DFT results

With rev-vdW-DF2, we obtain for the band of the Mo-O stretch of O bonded to Hf and Mo (one mode per cell) at the reacting site before the step O-H* + O-MoO2Cl* → (O)2MoO2* + HCl (earlier: MoO2Cl2 binds at O-H and loses Cl as HCl) on hydroxylated monoclinic HfO2(001), with 7.6 bridging OH per nm² (1.1 nm² cell) an avg. bond length (stretching bonds) of 1.761 angstrom.
Calculations on Be diffusion via vacancies in gold (Fm$\bar{3}$m) (occupying the Au lattice site, associated with a missing Au atom) with DFT-r2SCAN (remark: not checked against measurements) yield a 3D migration barrier of 0.16 eV, a highest saddle-point energy for solute jumps, relative to the most stable solute–vacancy pair of 0.16 eV and a vacancy–solute binding energy, positive for attraction of 0.14 eV.
With r2SCAN+rVV10, we obtain for Li on Sb's site in BiSbTe3 (P2/m) (an ordered alloy) a net atomic charge of Li from Bader analysis, defect charge state -2 of 0.89 e.
With HISS, we obtain for V_Ga near the interface of Si$_3$N$_4$ on the polar faces of Al$_{0.25}$Ga$_{0.75}$N (3.2 Å deep in Al$_{0.25}$Ga$_{0.75}$N, measured from interface 1 (metal-polar (0001) face of Al$_{0.25}$Ga$_{0.75}$N against Si$_3$N$_4$), 4 N neighbours) (remark: one site in one model; shallow levels aren't counted; the defect moves or rebonds away from this site; a broken-symmetry spin state) a stable charge state at the VBM of Al$_{0.25}$Ga$_{0.75}$N of 4 e and a stable charge state at the CBM of Al$_{0.25}$Ga$_{0.75}$N of -3 e.